Simulation summary

Within DFT (PBEsol), the neutral As vacancy (site 3 of 3) in Al7P3As3Sb (Imm2) (simulation box of 28 atoms) (remark: doubtful) is found to have a net spin magnetic moment per cell of 0.085 Bohr magnetons and a largest local magnetic moment (spin contribution) of 0.009 Bohr magnetons.
Within WC, wurtzite-stannite MgCu2SiS4 is found to have a calculated maximum bandgap in the neighbourhood of the Fermi energy of 1.859 eV and a calculated electronic gap between occupied and empty levels of 1.859 eV. In the lab, it shows a band gap of 3.2 eV (orthorhombic).
A neutral Se vacancy (site 2 of 4) in Mg2PbSnSe4 (Pmm2) (32-atom cell) was studied in hybrid DFT (HSE06), where its average outward displacement of the defect's nearest neighbors equals -0.052 angstrom and its largest host-atom relaxation distance equals 0.398 angstrom.
Within DFT (PBEsol), a (11-20)-oriented LaPdCuGa surface (R3m) (8.7 Å slab) is found to have an electronic DOS in a window of about ±0.2 eV centered on the Fermi energy of 0.728 states/eV per atom.
PtTe2 (Pa-3) was studied in DFT (r2SCAN), where its unit cell dimension a equals 6.652 angstrom.
F on the O site in BaAuO2 (P63/mmc) (1 of 16 replaced) was studied in r²SCAN+D3(BJ), where its electronic DOS in a window of about ±0.4 eV centered on the Fermi energy equals 1.043 states/eV per atom.
Within r²SCAN+rVV10, a (110)-oriented half-Heusler ZrNiGe surface (8.2 Å slab) is found to have a surface formation energy of 2.50 J/m².
Within PET-OMat-S (machine-learned potential), Cd on the Al site (site 2 of 2) in ordered Sc3In0.25Al0.75 (P4/mmm) (1 of 6 replaced) is found to have a substitution energy of 0.49 eV.